Calculated properties

According to transition-state theory with Eckart tunneling on ωB97M-V//ωB97X-D3(BJ), H + CrO₂Cl₂ → HCl + CrO₂Cl (abstraction, gas phase) (remark: not checked against measurements) has a log₁₀ of the rate coefficient in cm³ molecule⁻¹ s⁻¹ at 100 °C in the high-pressure limit of -13.0, a log₁₀ of the rate coefficient in cm³ molecule⁻¹ s⁻¹ at 200 °C in the high-pressure limit of -12.4, a log₁₀ of the rate coefficient in cm³ molecule⁻¹ s⁻¹ at 300 °C in the high-pressure limit of -12.0 and a log₁₀ of the rate coefficient in cm³ molecule⁻¹ s⁻¹ at 400 °C in the high-pressure limit of -11.7. At the r2SCAN level, the 16 O atoms (those within 4 Å of the defect) at an O vacancy holding one H (charge -1; as H on metal; the missing O was bonded to 1 In, 1 Ga and 1 Zn; nearest metals In at 1.7 Å, Ga at 1.8 Å, Zn at 2.1 Å, Zn at 2.8 Å and Ga at 3.1 Å) in a-InGaZnO₄ model prepared by cooling at 3 K/ps (remark: not checked against measurements; a learned potential made the glass; metals trap two of the electrons, and in HSE06 such forms are almost never as stable as charge +1; without the cell's charged background, about 0.2 eV higher per unit of positive charge) shows a mean initial-state ΔE_B(O 1s) relative to the same atoms with no defect of -0.14 eV. At the r2SCAN+rVV10 level, titanium-doped wurtzite Zn₀.₆₇Mg₀.₃₃O (2.08% of the cation sites) with 2.08% compensating cation vacancies (σ = 0, Zn₃₀Mg₁₆TiO₄₈ SQS (one configuration), homogeneous P reversal, wurtzite → h-BN-like → inverted wurtzite) shows an average anion displacement relative to the cations of 1.153 Å and an effective charge per anion over the polarisation reversal path of -2.02 e. According to HISS, interstitial O near the interface of amorphous HfO2 on amorphous InGaZnO4 (0.5 Å into the amorphous HfO2 from interface 1, bonded to 1 O + 1 Zn at charge +2, bonded to 1 Hf + 1 In + 1 Zn at charge -2) (remark: one site in one model; includes a wider rearrangement of the stack; the defect moves or rebonds away from this site; not converged with the cell's size; its depth differs with its charge; the same calculation in HSE06 missed its lab check) has a U_eff = E(q+1) + E(q−1) − 2E(q) at q = -1 of -1.47 eV. At the PBEsol level, a cluster of 5 Ag atoms on the bare MgO(100) surface (lowest-energy structure found, unreacted with the surface) (remark: the same calculation in r2SCAN+rVV10 missed its lab check) shows an average adatom–adatom binding energy per atom of the cluster, isolated-adatom reference (positive = attractive) of 1.14 eV, an energy to remove one atom from the cluster as an isolated adatom of 1.39 eV, an E/atom above the bulk metal of 1.32 eV, an energy released per atom on forming the adsorbed cluster from free gas-phase atoms (positive if exothermic) of 1.77 eV and an E_3 + E_2 − E_N (adsorbed clusters, N the total number of atoms) of 1.47 eV. At the DD-r2SCAN level, the complex formed by H at an interstitial site and a Sc dopant on a Hf site (Hᵢ–Sc(Hf)) in m-hafnium dioxide (spin magnetic moments of 1 and 0 μB in charge states -1 and -2, respectively) (remark: one charge is never the lowest (negative U); the pair isn't bound at some charges; one vibration describes it poorly; such values missed their lab check) shows a Huang–Rhys factor S for relaxation in charge state -1 from the geometry of charge state -2 of 19, a ħΩ (charge -1, -1/-2 configuration coordinate) of 100 meV, a Huang–Rhys factor S for relaxation in charge state -2 from the geometry of charge state -1 of 61 and a ħΩ (charge -2, -1/-2 configuration coordinate) of 54 meV. At the PBEsol level, the solute Mo on the (111) surface of Cu (Fm-3m) (unreconstructed, with the A step (close-packed, with a square microfacet), on the vicinal (557) surface with terraces 12.4 Å wide, one Mo per 7.6 Å of step, with Mo in place of a top-layer Cu atom in the terrace's middle) (remark: converged only to about 0.04 eV) shows a work function minus that of the bare surface of 0.09 eV. According to rev-vdW-DF2, Ru(CH3CH)Cp(CO)2 adsorbed on Ru(0001) (remark: some starts fell apart, so it may be short-lived) has a Bader charge on the adsorbate (net) of -1.15 e, an adsorbate-induced work function change, one adsorbate per 1.59 nm² of -1.09 eV and an upper end of the adsorbate's harmonic vibrational spectrum of 3170 cm-1. At the HSE06 level, monoclinic (P21/c) Hf0.5Zr0.5O2 with Ca on 3.12% of the cation sites and compensating vacancies on 1.56% of the O sites (stress-free, one quasi-random Zr16Hf15CaO63 cell) (remark: not checked against measurements) shows a shortest edge length of the pseudo-cubic unit cell of 5.149 Å, a pseudocubic lattice parameter b_pc, with a_pc ≤ b_pc ≤ c_pc of 5.191 Å and a largest of the three pseudocubic cell lengths of 5.321 Å. At the optB88-vdW//rev-vdW-DF2 level, the reaction acac* + HI* → Hacac* + I* on Mo(110) (Hacac: acetylacetone (enol), acac: acetylacetonate) (remark: the same calculation in rev-vdW-DF2 missed its lab check) shows an activation energy E_a (reference: reactants adsorbed separately) of 0.06 eV. At the rev-vdW-DF2 level, a parallel bilayer of MgCl2 on H-MoTe2 sliding from AbA BcA to AbA CaB stacking (registry given bottom first, anions in caps, strained to a shared lattice constant a) (remark: not checked against measurements) shows a lattice parameter a of 3.558 Å, a change in electrostatic potential difference across the slab (vacuum above minus vacuum below) of 0.5 mV and a switchable 2D polarization (half the absolute change in out-of-plane dipole moment per unit area) of 0.002 pC/m. According to RPBE on r2SCAN+rVV10 geometries, one Ru atom on free-standing monolayer h-BN with a 21.8° tilt boundary of pentagons and heptagons, with B-B bonds (remark: not checked against measurements; assumes that the spin changes freely) has an energy barrier for penetration through the sheet from above, measured from the landing site of 2.44 eV and a through-layer migration barrier for an atom landing on the lower face, relative to its landing site of 1.71 eV. At the scalar-relativistic r2SCAN level, a free pair of neutral technetium and tantalum atoms (sign convention: + for a positive Ta end, state: lowest found) shows a μ at 1.4 Å separation of -0.34 D, a μ at 1.5 Å separation of -0.79 D, a μ at 1.6 Å separation of -1.23 D, a μ at 1.8 Å separation of -1.06 D and a μ at 2 Å separation of -0.39 D. At the rev-vdW-DF2 on r2SCAN+rVV10 geometries level, free-standing defect-free H-phase WSe₂ monolayer with one Au adatom, at 2% biaxial tensile strain (remark: not checked against measurements) shows a cross-layer diffusion barrier starting at the landing site of 3.20 eV. According to r2SCAN+rVV10, the band of the bend of NH bonded to Hf and Si (one mode per cell) at the reacting site after the step N-H* + HfCl4 → N-HfCl3* + HCl on (101)-oriented alpha-cristobalite SiO₂ with 4.9 surface NH₂ sites per nm² (lateral cell size 1.6 nm²) (remark: such values missed their lab check in r2SCAN+rVV10; one of several forms of this termination; the product may have lower forms) has a vibrational frequency in the harmonic approximation of 1121 cm-1. At the PBEsol level, Lu-doped polar orthorhombic Hf₀.₅Zr₀.₅O₂ (Pca2₁) with Lu on 6.25% of cation sites and charge-compensating vacancies on 1.56% of O sites (biaxially strained (-2%) (001) film, one Hf₁₅Zr₁₅Lu₂O₆₃ special quasi-random supercell, monodomain state, direction 1 the long axis and direction 3 the polar axis, with P measured from fluorite) (remark: not checked against measurements) shows a stiffness tensor element c44 of 83 GPa, a stiffness tensor element c55 of 88 GPa and a stiffness tensor element c66 of 129 GPa. At the ωB97M-V/SMD//B3LYP-D4 level, water-induced Si–F bond scission in the Si(SiH₃)₃–F cluster model of post-halogen-etch Si in aqueous media (associative reaction in pure water with 6 more waters included explicitly) (remark: this method missed its lab check) shows a reactant-complex free energy at 25 °C, referenced to the free reactants of 18.4 kJ mol⁻¹, a Gibbs energy of the addition intermediate at 25 °C measured from the isolated reactants of 23.3 kJ mol⁻¹, a ΔG_TS2 (Si-F breaking + H transfer, T = 25 °C, relative to the free reactants) of 62.3 kJ mol⁻¹ and a Gibbs energy ΔG of the post-reactive complex relative to the reactants at infinite separation (25 °C) of 26.7 kJ mol⁻¹. At the HISS + transition-state theory with a kT/h prefactor level, a threefold-coordinated As with a dangling bond (bonded to one Al, one Ga and one In) near the interface of Al₂O₃ on As-terminated (001) In₀.₅Ga₀.₅As (1.0 Å into the In0.5Ga0.5As from interface 2, the lower As-terminated (001) face of In0.5Ga0.5As against Al2O3, total charge 0, reaction: As• + NH3 → As-NH2 + H) (remark: one path at one site in one model; the dangling bond's spin starts on another atom; the bonds that change differ from those named; the released atom ends up bonded, not free; not checked against measurements) shows a log10(k_f/s⁻¹) with zero-point energy correction at 125 °C of 1.0, a log10(k_f/s⁻¹) with zero-point energy correction at 400 °C of 6.1, a log10 k_−1 (k_−1 in s⁻¹, reverse step, ZPE-corrected) at 125 °C of -5.5 and a log10 k_−1 (k_−1 in s⁻¹, reverse step, ZPE-corrected) at 400 °C of 2.2. According to LAK + Boltzmann transport with a constant mean free path, Hf₅Sn₄ (P6₃/mcm, no. 193) (r2SCAN-optimized geometry) (remark: not checked against measurements) has a transverse orbital magnetoresistance Δρ/ρ at Bλ = 100 T nm (averaged over three axes) of 4.7 %, a transverse orbital magnetoresistance Δρ/ρ at Bλ = 1000 T nm (averaged over three axes) of 91 %, an orbital LMR at B × MFP = 100 T nm (mean of three axes) of 2.1 % and an orbital LMR at B × MFP = 1000 T nm (mean of three axes) of 27 %. At the r2SCAN+rVV10 level, the band of the Si-Si stretch of Si bonded to three C and Si (mixed with the motion of the slab's own bonds; one mode per cell) at the reacting site after the step SiMe3Cl → SiMe3* + Cl* on bare Si(100), with buckled dimers (p(2×2)) (1.2 nm² cell) (remark: not checked against measurements; this method's intensities are noisy on Si and Ge, and weak ones by twofold or more; the product may have lower forms) shows a surface-normal component of the infrared intensity per cell of 0.2 km/mol. At the r2SCAN+rVV10 level, MoCl5 adsorbed on a full inhibitor layer of butanethiol (bound by BuSH + OH* → C4H9S* + H2O; 5.6 per nm²) on Cu₂O(100) with 5.6×10¹⁴ cm⁻² bridging OH (copper native oxide model) (lateral cell area: 1.43 nm²) (remark: the adsorbed precursor is ionized, so this holds only at about one per cell) shows a closest Cl···H contact, Cl of the molecule to H of an inhibitor of 2.68 Å, a precursor Mo height above the top non-hydrogen atom of the undisturbed layer of 2.9 Å and a net Bader charge of the adsorbed molecule of -0.49 e. According to r2SCAN+rVV10, Al/Ta co-doped tetragonal ZrO₂ (P42/nmc) with 6.25% Al and 6.25% Ta on the cation sites (in-plane cell vectors of the polar phase's (001) plane scaled by 0% biaxial strain, own orientation of lowest energy, one special quasi-random Zr₂₈Al₂Ta₂O₆₄ cell) (remark: the tetragonal cell is distorted, and is tetragonal only on average) has a mean atomic charge of Al from Bader analysis of 2.59 e, a mean atomic charge of Zr from Bader analysis of 2.69 e, a mean atomic charge of Ta from Bader analysis of 3.04 e and a mean atomic charge of O from Bader analysis of -1.35 e. At the transition-state theory on optB88-vdW//r2SCAN+rVV10 level, the reaction SiH3(NSi2H6) → Si3NH7* + H* + H* (in which further bonds part too) on bare W(110) (1.13 nm² cell, gas at 10 Pa) (remark: r2SCAN+rVV10 missed its lab check on sticking probabilities; assumes that the H is carried off; no saddle was found; other bonds change too; the path is probably at a poor site; with estimated vibrations) shows a log10 of the net turnover frequency in s⁻¹ at 150 °C, neglecting competing reactions of 1.6, a log10 of the net turnover frequency in s⁻¹ at 250 °C, neglecting competing reactions of 3.7, a log10 of the net turnover frequency in s⁻¹ at 350 °C, neglecting competing reactions of 4.3 and a log10 of the net turnover frequency in s⁻¹ at 450 °C, neglecting competing reactions of 4.3. At the scalar-relativistic r2SCAN level, a free pair of neutral rubidium and yttrium atoms (best candidate found for the electronic ground state) shows an energy of the next electron configuration found above the lowest at 1.1 Å separation of 0.07 eV, an energy of the next electron configuration found above the lowest at 1.2 Å separation of 0.35 eV, an energy of the next electron configuration found above the lowest at 1.3 Å separation of 0.64 eV, an energy of the next electron configuration found above the lowest at 1.4 Å separation of 0.43 eV, an energy of the next electron configuration found above the lowest at 1.5 Å separation of 0.16 eV and an energy of the next electron configuration found above the lowest at 1.6 Å separation of 0.02 eV. At the vdW-DF2 level, DEZ adsorbed on the clean Co(0001) surface (coverage 0.68 per nm², reacted: split into ZnC2H5 (on Co) and C2H5 (on Co), 1 Zn-C bond opened) (remark: the same calculation in r2SCAN+rVV10 missed its lab check; other products may be lower) shows a ΔE_ads, reactive, from the gas phase (exothermic < 0) of -0.99 eV. According to ωB97M-V/SMD//B3LYP-D4, the second transition state in the aqueous cleavage of the Ge-Si bond of Ge(SiH3)2F-SiH3 (a cluster model of SiGe) by HF (3 further explicit waters, etchant at 1 mol/L, associative path; at this point: Ge-Si breaks and H transfer) has a Ge-Si WBO (bond to leaving group) of 0.06, a partial charge on the central Ge from IAO population analysis of 0.92 e and an IAO charge on the leaving Si of -0.16 e. At the r2SCAN+rVV10//rev-vdW-DF2 level, the reaction cyclo[C(CH3)CH2CH2CHCH]* → MeCpH* + H* on Rh(111) (MeCpH: 1-methylcyclopentadiene) (remark: not checked against measurements; the slab's lower magnetic state isn't used) shows an energy of reaction with all species adsorbed separately of -0.48 eV. At the r2SCAN+rVV10 level, a vacuum-separated Hf₀.₅Zr₀.₅O₂ (001) slab containing 6 cation planes and constructed from the tetragonal structure (space group P42/nmc) (indexing cell 3.6 × 3.6 × 5.2 Å, alternate-plane Hf/Zr order, substitution per face: 1 NH for O per 26 Å²) (remark: not checked against measurements) shows an average net cation charge from Bader analysis in cation layer 1 from the surface, mean of both surfaces of 2.56 e, an average net cation charge from Bader analysis in cation layer 2 from the surface, mean of both surfaces of 2.67 e and an average net cation charge from Bader analysis in cation layer 3 from the surface, mean of both surfaces of 2.67 e. At the HSE06 level, near-interfacial H_i defect in an a-Al₂O₃/a-InGaZn₄O₇ stack (3.9 Å from interface 2 in a-InGaZn₄O₇, bonded to 1 O for q = +1 and to 1 In + 1 Zn for q = -1) (remark: one site in one model; one charge is only metastable; includes a wider rearrangement of the stack; its depth differs with its charge; this method missed its lab check; includes rebonding) shows a ΔQ between the relaxed geometries of charge states +1 and 0 of 13.0 amu^½ Å. According to r2SCAN+rVV10//rev-vdW-DF2, the reaction TiCp2* + H* → Ti(Cp)* + CpH* on N/Ti-terminated TiN(100) (remark: this method puts whole depositions too far uphill) has an energy of reaction with all species adsorbed separately of 0.72 eV. According to transition-state theory on CCSD(T)//PBE0-D3(BJ) with Lindemann falloff, the gas-phase reaction AlH2(Me-amd) → AlH + HMe-amd (HMe-amd: N,N'-dimethylacetamidine, Me-amd: N,N'-dimethylacetamidinate) (remark: the same calculation in ωB97M-V missed its lab check on main-group rates; the saddle lies below the separated products; a bond opens before this saddle, over an unknown barrier) has a log10 of the upper limit to the rate constant in s⁻¹ at 300 °C in 100 Pa of N₂ of -11.2. At the r2SCAN+rVV10 level, the etch step *InF + *O + HF(g) + H2O(g) → *InF-F + *O-H + H2O(g) (HF splitting its H-F bond over InF and O, with H2O as the proton's relay) on fluorinated bixbyite In2O3(111), with 3.4 bridging F per nm² (at a site with one In that starts bonded to O at 2.15, O at 2.16, O at 2.20, O at 2.25, O at 2.27 and F at 2.28 Å, 1.78 nm² cell) (remark: not checked against measurements; no saddle was found; the barrier from the intact adsorbed state is unknown; the path is probably at a poor site) shows a kinetic barrier from the starting point of the reaction pathway of 0.00 eV.